Simulation summary

[rVV10] Cl3Te (Cm), at 2 gigapascals: volume = 26.6 Å³ per atom